H₃PO₄-assisted hydrolysis of the Si–O bond in the SiO₂ cluster model Si(OSiH₃)₂(OH)-OSiH₃ in aqueous solution, 3 further explicit waters, etchant at 1 mol/L, associative path
functional: ωB97M-V/SMD//B3LYP-D4
remark: this method missed its lab check
Gibbs energy of the reactant complex relative to the separated reactants (25 °C): 36.0 kJ/mol
Gibbs energy of the first transition state relative to the separated reactants (Si-O forms, 25 °C): 58.1 kJ/mol
Gibbs energy of the intermediate relative to the separated reactants (adduct, 25 °C): 58.0 kJ/mol
Gibbs energy of the second transition state relative to the separated reactants (Si-O breaks and 2 H transfers, 25 °C): 71.8 kJ/mol
Gibbs energy of the product complex relative to the separated reactants (25 °C): 27.5 kJ/mol

the aqueous cleavage of the Si-Si bond of SiH3-SiH3 (a cluster model of silicon) by HCl, 3 further explicit waters, etchant at 1 mol/L, its parts already together, direct path with no adduct
functional: DLPNO-CCSD(T)/CBS//B3LYP-D4 plus ωB97M-V/SMD solvation
remark: this method missed its lab check
Gibbs energy of the reactant complex relative to the separated reactants (25 °C): 30.5 kJ/mol
Gibbs energy of the transition state relative to the separated reactants (Si-Cl forms, Si-Si breaks and H transfer, 25 °C): 137.7 kJ/mol

aqueous cleavage of the Al-O bond of [AlF2(H2O)3-OH2]⁺ by water, 3 further explicit waters, in pure water, water exchange
functional: LC-ωPBE-D3(BJ)/SMD//B3LYP-D4
remark: this method missed its lab check
Gibbs energy of the reactant complex relative to the separated reactants (25 °C): -3.4 kJ/mol
Gibbs energy of the transition state relative to the separated reactants (Al-O breaks, 25 °C): 29.2 kJ/mol
Gibbs energy of the product complex relative to the separated reactants (25 °C): -4.3 kJ/mol

F⁻-mediated splitting of GeH(SiH₃)(OH)-SiH₃ (SiGe model cluster) at its Ge–Si bond under aqueous conditions, 3 further explicit waters, etchant at 1 mol/L, direct path with no adduct
functional: LC-ωPBE-D3(BJ)/SMD//B3LYP-D4
remark: this method missed its lab check
Gibbs energy of the reactant complex relative to the separated reactants (25 °C): 27.5 kJ/mol
Gibbs energy of the intermediate relative to the separated reactants (with the bond broken and a new group on the center, 25 °C): 149.4 kJ/mol
Gibbs energy of the second transition state relative to the separated reactants (H transfer, 25 °C): 152.7 kJ/mol
Gibbs energy of the product complex relative to the separated reactants (25 °C): 40.1 kJ/mol

aqueous cleavage of the B-O bond of B(OH)2-OSi(OH)3 (a cluster model of borosilicate glass) by water (helped by H2PO4⁻), 3 further explicit waters, etchant at 1 mol/L, associative path
functional: PBE0-D3(BJ)/SMD//B3LYP-D4
remark: this method missed its lab check
Gibbs energy of the reactant complex relative to the separated reactants (25 °C): -0.5 kJ/mol
Gibbs energy of the first transition state relative to the separated reactants (B-O forms, 25 °C): 21.7 kJ/mol
Gibbs energy of the first intermediate relative to the separated reactants (adduct, 25 °C): 8.8 kJ/mol
Gibbs energy of the second transition state relative to the separated reactants (H transfer, 25 °C): 7.6 kJ/mol
Gibbs energy of the second intermediate relative to the separated reactants (adduct, 25 °C): 8.0 kJ/mol
Gibbs energy of the third transition state relative to the separated reactants (B-O breaks and H transfer, 25 °C): 23.6 kJ/mol

F⁻-mediated splitting of SiH₃-SnH₃ (SiGeSn model cluster) at its Si–Sn bond under aqueous conditions, 3 further explicit waters, etchant at 1 mol/L, associative path
functional: ωB97M-V/C-PCM//B3LYP-D4
remark: this method missed its lab check
Gibbs energy of the reactant complex relative to the separated reactants (25 °C): 42.4 kJ/mol
Gibbs energy of the first transition state relative to the separated reactants (Si-F forms, 25 °C): 49.3 kJ/mol
Gibbs energy of the first intermediate relative to the separated reactants (adduct, 25 °C): 17.2 kJ/mol
Gibbs energy of the second intermediate relative to the separated reactants (with the bond broken and a new group on the center, 25 °C): 24.3 kJ/mol
Gibbs energy of the third intermediate relative to the separated reactants (with the bond broken and a new group on the center, 25 °C): 8.4 kJ/mol
Gibbs energy of the fourth transition state relative to the separated reactants (H transfer, 25 °C): 47.8 kJ/mol

HF-induced Si–Si bond scission in the silicon model cluster Si(SiH₃)₃–SiH₃ in the aqueous phase, 3 further explicit waters, etchant at 1 mol/L, associative path
functional: ωB97M-V/C-PCM//B3LYP-D4
remark: this method missed its lab check
Gibbs energy of the reactant complex relative to the separated reactants (25 °C): 36.6 kJ/mol
Gibbs energy of the first transition state relative to the separated reactants (Si-F forms, 25 °C): 153.4 kJ/mol
Gibbs energy of the intermediate relative to the separated reactants (adduct, 25 °C): 127.3 kJ/mol
Gibbs energy of the second transition state relative to the separated reactants (Si-Si breaks and 2 H transfers, 25 °C): 158.4 kJ/mol
Gibbs energy of the product complex relative to the separated reactants (25 °C): -23.4 kJ/mol

the aqueous cleavage of the Si-Si bond of Si(OH)-Si at a corner of a ten-atom cage cut from silicon and capped with H, as on a (111) face (a cluster model of silicon) by water, 3 further explicit waters, in pure water, associative path
functional: ωB97M-V/C-PCM//B3LYP-D4
remark: this method missed its lab check
Gibbs energy of the reactant complex relative to the separated reactants (25 °C): 16.5 kJ/mol
Gibbs energy of the first intermediate relative to the separated reactants (adduct, 25 °C): 96.0 kJ/mol
Gibbs energy of the second intermediate relative to the separated reactants (with the bond broken and a new group on the center, 25 °C): 113.6 kJ/mol
Gibbs energy of the product complex relative to the separated reactants (25 °C): -59.8 kJ/mol